[SevenNet-l3i5 (machine-learned potential)] In4SbAs3Sn4S4 (R3m): highest zone-centre vibration of the computed cell = 229.9 cm⁻¹, energy of mixing from InSbSnS and InAsSnS in the R3m structure = 0.055 meV/atom
[r²SCAN] CaGaAlS4 (Cmcm), neutral S monovacancy (4-fold site), 56-atom supercell, elemental reference states: formation energy = 3.63 eV
[PBEsol+SOC] (0001)-oriented GdCd3 surface (P63/mmc), 4.9 Å thick: work function = 3.92 eV
[rev-vdW-DF2] matlockite-type bismuth oxychloride, neutral O monovacancy, 24-atom supercell, elemental reference states: formation energy = 4.07 eV
[r²SCAN] Nb4VC5 (C2/m), Si substituting for C (next to 4 Nb and 2 V), 1 in 15: density of states within about 0.4 eV of the Fermi level = 0.376 states/eV per atom
[r²SCAN+D4] InAl3AsSb3 (Pm), neutral Sb monovacancy (next to 2 Al and 2 In), 32-atom supercell, elemental reference states (remark: doubtful): formation energy = 2.45 eV
[SCAN+rVV10] TiZn3, slab cut parallel to the (0001) plane, thickness ≈ 8 Å, Pt substituted for the outermost Zn: density of states within about 0.2 eV of the Fermi level = 0.540 states/eV per atom
[PET-OMAD-S (machine-learned potential)] Ru4SbAs3S4 (P1): volume = 16.5 Å³/atom
[r²SCAN] U2PN2 (P-3m1), (10-11) surface, 8.7 Å film: net magnetic moment = 0.60 μB/atom
[r²SCAN+rVV10] TaSn2PtSe8 (P3m1), Ga atom occupying a Sn lattice site (site 2 of 2), dopant: Ga, 12.5%: lattice constant a = 3.700 Å, lattice constant c = 24.15 Å, mean distance from the doped site to its 6 nearest neighbours = 2.601 Å, change in volume per atom = -1.229 %
[PET-OMat-S (machine-learned potential)] V6PdSb (Pm-3), Au atom occupying a Pd lattice site, on 1 of 4 sublattice sites: substitution energy = 0.09 eV
[HSE] (1 0 0)-oriented K5AuI4 surface (I4/mmm), 9.8 Å thick: mean distance to the nearest neighbour = 3.439 Å, distance between the film's outermost nuclei = 7.689 Å, shortest distance between two atoms = 3.357 Å